Within DFT (LDA), a neutral interstitial H atom (Hᵢ) in Ag₄SnBi (F4̄3m, cubic) (24-atom supercell) is found to have a DOS within ~0.4 eV of EF of 0.318 states/eV per atom. N substituting for O in H2Cu3O2F4 (P21/c) (1 in 8) was studied in DFT-r2SCAN (remark: not the ground state), where its M_tot per cell equals 11 Bohr magnetons and its largest single-site spin moment (m_max) equals 0.762 Bohr magnetons. TiRuIrAl (F4̄3m, cubic) was studied in DFT-PBEsol, where its E_f equals -1.0 eV per atom. Within optB88-vdW, a neutral Au-on-In antisite (site 2 of 3) in Pd4AuIn3 (P4/mmm) (32-atom cell, from the pure elements) (remark: doubtful: it includes the strain energy of another functional's geometry) is found to have an energy of formation of 0.5 eV. Within DFT-r2SCAN, MoSn₅ (I4/mcm, tetragonal) is found to have an a-axis length of 7.181 angstrom, a lattice constant c of 11.05 angstrom, a mass density of 8.036 g/cm^3, a mean nearest-neighbour distance of 2.907 angstrom and a shortest nearest-neighbor distance of 2.763 angstrom. Within DFT-PBEsol, neutral Na on the Sn site (Na_{Sn}) in Na₁₀SrSn₁₂ (I4̄3m, cubic) (46-atom supercell, referenced to the pure elements) is found to have an energy of formation of 1.1 eV. Within DFT-PBEsol, substitutional Al on the Ni site (Al_{Ni}) in Ti₄NiC₂ (Cmcm, orthorhombic) (1/6 substitution) is found to have a substitutional energy of 0.6 eV. Within DFT-r2SCAN, substitutional Bi on the Te site (Bi_{Te}) (4-fold site) in Sc₄N₂Te₃ (Pnma, orthorhombic) (1/12 substitution) is found to have an a-axis length of 6.875 angstrom, a lattice constant b of 11.19 angstrom, a lattice constant c of 10.66 angstrom, an average nearest-neighbor distance at the 4-coordinate dopant site of 3.043 angstrom and a relative change in mean atomic volume of 0.408 %. a (100)-oriented TlAuI₆ surface (C2/m, monoclinic) (14.4 Å thick layer) was studied in DFT-r2SCAN, where its CBM depth below vacuum equals 5.0 eV. Within DFT-PBEsol, a neutral Al vacancy in TiMo5Al2 (R-3m) (32-atom cell, from the pure elements) (remark: doubtful) is found to have an energy of formation of 0.8 eV. Within DFT-r2SCAN, substitutional Zn (Zn_{Mn}) in Mn (elemental manganese) (Fm3̄m, cubic) (1/27 substitution) is found to have a substitutional energy of 0.3 eV. Within DFT-PBEsol, YbAu₃ (Pmmn, orthorhombic) is found to have an E_f of -0.6 eV per atom. a (101)-oriented CaCu₄Zn₂ surface (I4/mmm, tetragonal) (11.7 Å thick layer) was studied in DFT-r2SCAN, where its mean nearest-neighbour distance equals 2.479 angstrom, its film thickness (nucleus to nucleus) equals 9.956 angstrom and its shortest nearest-neighbor distance equals 2.348 angstrom. The (001) surface of BaAgI3 (C2/m) (5.1 Å film) was studied in DFT-PBEsol, where its ionization potential equals 5.8 eV. Within DFT-r2SCAN, a (100)-oriented WTi₃C₄ surface (I4/mmm, tetragonal) (4.3 Å thick layer) (remark: doubtful) is found to have a DOS within ~0.2 eV of EF of 0.366 states/eV per atom. Within DFT-r2SCAN, a (100)-oriented Sc₂InN₃ surface (P4/nmm, tetragonal) (9.6 Å thick layer) is found to have an ionization potential of 3.6 eV. O substituting for F in NaInTiF6 (P312) (1 in 18) was studied in DFT-r2SCAN, where its M_tot per cell equals 1 Bohr magnetons and its largest single-site spin moment (m_max) equals 0.172 Bohr magnetons. A neutral Ga vacancy (V_{Ga}) in a sheet of InGaTe₂ (36-atom supercell) was studied in DFT (LDA) (remark: doubtful), where its work function equals 5.3 eV. Within AM05, a slab cut parallel to the (001) plane of PtPd₈Sn₂ (thickness ≈ 12 Å, indices referred to the ordered cell, Cu substituted for the outermost Pd) is found to have a work function of 4.1 eV. Neutral Ca on the Ni site (Ca_{Ni}) in CaPdNi₃B (P6/mmm, hexagonal) (36-atom supercell) was studied in DFT-HSE06, where its DOS within ~0.4 eV of EF equals 0.268 states/eV per atom. Within SG4, Si₇C₃ (Cm, monoclinic) is found to have a DOS within ~0.4 eV of EF of 0.196 states/eV per atom. Within DFT-r2SCAN, TaWMo₃N₅ (P3m1, trigonal) is found to have an a-axis length of 2.880 angstrom and a lattice constant c of 14.28 angstrom. The (010) surface of CoAsS (Pca21) (16.5 Å film) was studied in HSEsol, where its computed smallest direct gap equals 1.102 eV. Within r2SCAN+SOC, substitutional Ag on the Au site (Ag_{Au}) (next to 12 Au) in NiAu₃ (P4/mmm, tetragonal) (1/24 substitution) is found to have a DOS within ~0.4 eV of EF of 0.821 states/eV per atom. Within mBEEF, YbHg₃ (P6₃/mmc, hexagonal) (remark: doubtful: it includes the strain energy of another functional's geometry) is found to have an E_f of -0.5 eV per atom. Within SOGGA, substitutional Fe on the Ni site (Fe_{Ni}) (8-fold site) in CaCu5-type YbNi₅ (1/30 substitution) (remark: doubtful: it includes the strain energy of another functional's geometry) is found to have a substitutional energy of 0.3 eV. Within DFT-PBEsol, a (110)-oriented TiRh₅Ga₄ surface (P4/mmm, tetragonal) (4.2 Å thick layer) is found to have a work function of 4.7 eV. Neutral W on the In site (W_{In}) in WPt₆In (P4/mmm, tetragonal) (32-atom supercell) was studied in DFT-HSE06, where its DOS within ~0.4 eV of EF equals 0.633 states/eV per atom. Ta₃Nb₂Au (P4/mmm, tetragonal) was studied in DFT-r2SCAN, where its DOS within ~0.2 eV of EF equals 0.881 states/eV per atom. Within DFT-HSE06, substitutional Pt on the Ir site (Pt_{Ir}) in IrPd₃Al₄ (R3, rhombohedral) (1/4 substitution) is found to have a DOS within ~0.4 eV of EF of 0.300 states/eV per atom. A slab cut parallel to the (110) plane of LaZrPd₂ (thickness ≈ 7 Å, indices referred to the ordered cell, Sc substituted for the outermost La) was studied in DFT-r2SCAN, where its work function equals 3.7 eV. Within TPSS, IrNi₂Pd₃ (Amm2, orthorhombic) is found to have a DOS within ~0.4 eV of EF of 1.486 states/eV per atom, a spin polarization P close to the Fermi level of -36.22 % and a largest single-site spin moment (m_max) of 0.932 Bohr magnetons.